Simulation summary

We ran transition-state theory on r2SCAN+rVV10 (no better than guessing on published processes) on the initial uptake of bis(cyclopentadienyl)dimethylhafnium after the inhibitor butanal (100 Pa; a full layer wherever it stays) on bare W(110) vs. amorphous Si3N4, NH2 and NH densities 4.3 and 4.3 nm⁻² (p_precursor = 10 Pa) (remark: this method missed its lab check on sticking probabilities; first steps on ideal surfaces, not a film's selectivity; one patch of a glass that a learned potential made; the slab has a lower form; this approach missed its lab check on selectivity; uptake on W(110) is rough) and found that its log10 uptake rate on W(110) minus log10 uptake rate on Si3N4 at 150 °C is 4.0, its log10 uptake rate on W(110) minus log10 uptake rate on Si3N4 at 250 °C is 3.4 and its log10 uptake rate on W(110) minus log10 uptake rate on Si3N4 at 350 °C is 3.1.